Calculated properties

- P63/mmc MoSe2(0001) on P-3m1 La2O3(0001): r2SCAN+rVV10 interfacial work of separation 0.363 J/m2, shortest nearest-neighbour distance across the interface 3.16 Å, interfacial dipole shift 0.0504 eV